Task: estimate the r2SCAN+U result for the (10-11) surface of CaCoOS [P63mc] (remark: may be polar).
Answer: surface energy 1.08 J/m²

Task: estimate the DFT-r2SCAN result for the (01-11) surface of Dy2Fe14Al3 [R-3m].
Answer: surface energy 1.90 J/m²

Task: estimate the DFT-r2SCAN result for the (116) surface of tetragonal CuAlSnSe4 [I-4, No. 82] (remark: perhaps lowered by a distortion).
Answer: surface energy 0.56 J/m²

Q: What does r2SCAN+rVV10 give for the (010) surface of orthorhombic BaZn2O3 [Immm, No. 71]?
A: The surface energy is 1.02 J/m².

Q: What does DFT-r2SCAN give for the (010) surface of V5SiC2 [Cmcm]?
A: The surface energy is 2.94 J/m².

Task: estimate the DFT-r2SCAN result for the (010) surface of CaB4O7 [Pmn21].
Answer: surface energy 0.95 J/m²

Task: estimate the r2SCAN+rVV10 result for the (131) surface of orthorhombic BaCuAs2 [Cmcm, No. 63].
Answer: surface energy 0.68 J/m²

Task: estimate the r2SCAN+rVV10 result for the (11-21) surface of hexagonal BaPtBi [P-6m2, No. 187].
Answer: surface energy 0.75 J/m²

Task: estimate the DFT-r2SCAN result for the (010) surface of orthorhombic Mn5Fe5Si6 [Amm2, No. 38].
Answer: surface energy 2.07 J/m²

Task: estimate the DFT-r2SCAN result for the (01-2) surface of AgNb8Mo3O30(O2) [P1] (remark: may be polar).
Answer: surface energy 0.42 J/m²

Q: What does DFT-r2SCAN give for the (31-1) surface of Sc5Se2 [C2/c]?
A: The surface energy is 1.12 J/m².

Task: estimate the r2SCAN+rVV10 result for the (130) surface of ScAuAl2 [Cmcm].
Answer: surface energy 1.60 J/m²